| crystal | symmetry | theory | result |
|---|---|---|---|
| tetragonal LaCoRhAs2 | No. 129 | r2SCAN meta-GGA | abs. cross section per particle volume (small sphere in water, 400–700 nm) 17 μm²/μm³; abs. cross section per particle volume (small sphere in water, 700–1350 nm) 8.5 μm²/μm³ |
| FePdAu | C2/m | r2SCAN meta-GGA | N(EF) with SOC 0.46 per eV per atom |